Computed values

formula & case & method & QTAIM charge of the reacting Hf atom in the transition state [e] & QTAIM charge of the reacting F atom in the transition state [e] & QTAIM charge of the reacting H atom in the transition state [e] \\
\hline
(-111) HfF$_{4}$ surface & ligand transfer F* + Hacac → acac* + HF, which hands acac to a top Hf atom (originally bonded to 6 F), periodic surface cell, 1.78 nm² in area & r²SCAN+rVV10 & 2.89 & -0.74 & 0.68 \\